Q: What does PET-MAD-S 1.6 (machine-learned potential) give for Sc6Y3GaN10 (space group Amm2) (remark: doubtful: the cell and its end members may not have kept one structure)?
A: The Sc3Ga2N5–Sc3Y2N5 mixing energy (I4/mmm endmembers as reference) is 27.4 meV/atom.